La2BiO2 (space group I4/mmm), S substituting for O, 1 in 10 by optB88-vdW (remark: doubtful: it includes the strain energy of another functional's geometry) => energy of substitution 4.3 eV